Calculated properties

Q: What does the DFT code (rVV10) give for LAU-framework SiO2 at a temperature of 290 K and a pressure of 3 bar (unary Xe adsorption)?
A: The heat of adsorption Q_ads is 39.6 kJ/mol, the diffusion barrier is 10.4 RT and the log₁₀[KH/(mmol g⁻¹ bar⁻¹)] is 3.34.